compound & symmetry & system & method & work function [eV] \\
\hline
NbP & I41md & (110) surface, 3.5 Å film & LAK & 4.26 \\